DFT results

We ran r2SCAN+rVV10 on a neutral Sn atom on Si's site in H-terminated Si(001)-(2×1) under −1.5% biaxial strain (2.29 nm² cell) and found that its mean length of the Sn atom's bonds to the host (in the sixth atomic layer) is 2.52 Å and its mean length of the Sn atom's bonds to the host (in the ninth atomic layer) is 2.51 Å.